First-principles data

With PBEsol on HSE06 geometries, we obtain for the H_i–Li_Al complex in wurtzite aluminum nitride (charge 0, spin 1/2, about Cs symmetry, nucleus: H with 1 N at 1.01 Å and 1 Li at 1.83 Å, part of the defect, 2.77 Å from the atom with the most spin) an isotropic ¹H HFCC a_iso of 0.07 MHz, a T(¹H) (A∥ = A_iso + 2T) of 2.33 MHz and a local spin population from Voronoi analysis of 0.004 electrons.

With PBEsol on HSE06 geometries, we obtain for the H_i–V_P complex in zincblende indium phosphide (charge +1, spin 1/2, about Cs symmetry, nucleus: H with 2 In at 2.03 Å, part of the defect, 3.34 Å from the atom with the most spin) (remark: this charge is never the stable one) an isotropic ¹H HFCC a_iso of 40.6 MHz, a T(¹H) (A∥ = A_iso + 2T) of 2.18 MHz and a local spin population from Voronoi analysis of 0.085 electrons.

With HSE06, we obtain for the H_i–Ta_Hf complex in m-hafnium oxide (charge +1, spin 1/2, about C1 symmetry, nucleus: H with 1 O at 0.98 Å and 1 Ta at 2.35 Å, part of the defect, 2.35 Å from the atom with the most spin) (remark: this charge is never the stable one) an isotropic ¹H HFCC a_iso of 20.1 MHz, a T(¹H) (A∥ = A_iso + 2T) of 4.88 MHz, a local spin population from Voronoi analysis of 0.021 electrons and a local s-channel spin population (PAW-sphere projection) of 0.005 electrons.